Computed values

crystal; system; theory; remark; result
the aqueous cleavage of the B-O bond of B(OH)2-OSi(OH)3 (a cluster model of borosilicate glass) by F⁻; 1 further explicit water, etchant at 1 mol/L, an alternative to the lowest path found, associative path; ωB97M-V/SMD//B3LYP-D4; "this method missed its lab check; with so few waters the barrier may be far off"; Gibbs free energy barrier at 25 °C (largest rise from the reactants or any preceding minimum) 91.6 kJ mol⁻¹
the aqueous cleavage of the Ge-Si bond of Ge(OH)3-SiH3 (a cluster model of SiGe) by HF with H3O⁺; 3 further explicit waters, etchant at 1 mol/L, its parts already together, an alternative to the lowest path found, associative path; ωB97M-V/C-PCM//B3LYP-D4; "this method missed its lab check; ωB97M-V's barriers for Ge and SiGe are far above those from measured etch rates"; Gibbs free energy barrier at 25 °C (largest rise from the reactants or any preceding minimum) 231.3 kJ mol⁻¹
HF/H3O⁺ pathway for Si–O cleavage of the SiO_xN_y model cluster Si(OH)3-OSi(NH2)3 in water; 3 additional explicit water molecules, 1 M preassociated etchant, associative pathway; PBE0-D3(BJ)/SMD//B3LYP-D4; this method missed its lab check; "Gibbs free energy barrier at 25 °C (largest rise from the reactants or any preceding minimum) 42.4 kJ mol⁻¹; log10 k (Eyring, per bond, k in s⁻¹, 25 °C, 1 M preassociated etchant) 5.4"
aqueous Sn(OH)3-OSn(OH)3 + H3PO4 reaction (Sn–O cleavage, SnO2 cluster model); extra explicit H2O: 2, etchant: 1 mol/L, path: alternative to lowest found, mechanism: metal binds incoming group first; LC-ωPBE-D3(BJ)/SMD//B3LYP-D4; "this method missed its lab check; the metal has fewer neighbors than in many solids, so may react far more easily than its film; the metal may hold too few waters; ωB97M-V's barriers on metals are below measured ones; forms with a further bridge, which can be much lower, were left out"; Gibbs free energy barrier at 25 °C (largest rise from the reactants or any preceding minimum) 56.4 kJ mol⁻¹
hydrolytic B-O cleavage of B(OH)2-OSi(OH)3 (a cluster representing borosilicate glass) by aqueous acid (H3O⁺); microsolvated by 2 extra waters, 1 mol/L etchant, associative route; LC-ωPBE-D3(BJ)/SMD//B3LYP-D4; "this method missed its lab check; probably too high, as the hydronium must stay beside the bond"; "Gibbs free energy barrier at 25 °C (largest rise from the reactants or any preceding minimum) 63.3 kJ mol⁻¹; log10 of the Eyring rate constant per bond (s⁻¹) at 25 °C and 1 M etchant 1.7"
the aqueous cleavage of the Hf-O bond of Hf(OH)3-OZr(OH)3 (a cluster model of doped or mixed HfO2) by HF; 3 further explicit waters, etchant at 1 mol/L, an alternative to the lowest path found, a path on which the metal first binds the new group; r2SCAN-D4/SMD//B3LYP-D4; "this method missed its lab check; the metal has fewer neighbors than in many solids, so may react far more easily than its film; the metal may hold too few waters; ωB97M-V's barriers on metals are below measured ones; forms with a further bridge, which can be much lower, were left out"; Gibbs free energy barrier at 25 °C (largest rise from the reactants or any preceding minimum) 45.5 kJ mol⁻¹
aqueous Zn(OH)(H2O)2-SH + HBr reaction (Zn–S cleavage, ZnS cluster model); +3 explicit H2O, 1 M etchant in already associated form, alternative to the lowest route found, entering ligand binds the metal first; LC-ωPBE-D3(BJ)/SMD//B3LYP-D4; "this method missed its lab check; the metal has fewer neighbors than in many solids, so may react far more easily than its film; the metal may hold too few waters; ωB97M-V's barriers on metals are below measured ones"; Gibbs free energy barrier at 25 °C (largest rise from the reactants or any preceding minimum) 69.3 kJ mol⁻¹
Si–O bond cleavage in SiF3-OSiH3 (a cluster model of SiO2) by OH⁻ in aqueous solution; microsolvated with 1 extra H2O, 1 mol·L⁻¹ etchant, associative (via adduct); DLPNO-CCSD(T)/CBS//B3LYP-D4 plus ωB97M-V/SMD solvation; "this method missed its lab check; with so few waters the barrier may be far off"; "Gibbs free energy barrier at 25 °C (largest rise from the reactants or any preceding minimum) 84.3 kJ mol⁻¹; log10 of the Eyring rate constant per bond (s⁻¹) at 25 °C and 1 M etchant -2.0"
the aqueous cleavage of the Sn-O bond of SnF3-OSn(OH)3 (a cluster model of SnO2) by acid hydrolysis with H3O⁺; 3 further explicit waters, etchant at 1 mol/L, hydrolysis; ωB97M-V/SMD//B3LYP-D4; "this method missed its lab check; the metal has fewer neighbors than in many solids, so may react far more easily than its film; the metal may hold too few waters; ωB97M-V's barriers on metals are below measured ones; forms with a further bridge, which can be much lower, were left out"; "Gibbs free energy barrier at 25 °C (largest rise from the reactants or any preceding minimum) 65.5 kJ mol⁻¹; log10 of the Eyring rate constant per bond (s⁻¹) at 25 °C and 1 M etchant 1.3"
Si–Si acid hydrolysis of Si(SiH3)3-SiH3 (silicon cluster model, aqueous, with H3O⁺); adduct-free direct alternative to the lowest reaction path identified, at 1 M etchant with 3 more explicit waters; r2SCAN-D4/SMD//B3LYP-D4; "this method missed its lab check; probably too high, as the hydronium must stay beside the bond"; Gibbs free energy barrier at 25 °C (largest rise from the reactants or any preceding minimum) 215.6 kJ mol⁻¹
Hf-O bond breaking by F⁻(aq) in HfO2 modeled as a Hf(OH)3-OHf(OH)3 cluster; 2 additional explicit waters, etchant concentration 1 mol/L, via initial coordination of the entering group to the metal; ωB97M-V/SMD//B3LYP-D4; "this method missed its lab check; the metal has fewer neighbors than in many solids, so may react far more easily than its film; the metal may hold too few waters; ωB97M-V's barriers on metals are below measured ones; forms with a further bridge, which can be much lower, were left out"; "Gibbs free energy barrier at 25 °C (largest rise from the reactants or any preceding minimum) 56.3 kJ mol⁻¹; log10 of the Eyring rate constant per bond (s⁻¹) at 25 °C and 1 M etchant 2.9"
acid hydrolysis of the Si–O bond in the SiO2 cluster model Si(OSiH3)F2-OSiH3 by aqueous H3O⁺; microsolvated with 1 extra explicit H₂O, c(etchant) = 1 mol L⁻¹, associative mechanism, an alternative to the lowest path found; LC-ωPBE-D3(BJ)/SMD//B3LYP-D4; "this method missed its lab check; with so few waters the barrier may be far off"; Gibbs free energy barrier at 25 °C (largest rise from the reactants or any preceding minimum) 109.9 kJ mol⁻¹